Simulation summary

r2SCAN+rVV10 gives the reaction Al-N + CH3OH → Al-OCH3 + H-N of one molecule with one Al-N bond in non-crystalline AlN (at one 1.92 Å bond picked as typical, with the attacked Al bonded to 4 N, and the leaving N to 4 Al at angles of 102°, 106° and 124° to the bond) (remark: a learned potential made the glass; other bonds change too; the molecule falls apart with no barrier; the attacked bond doesn't fully break) a ZPE correction to ΔE_rxn (relative to the separated gas molecule and glass) of 0.16 eV.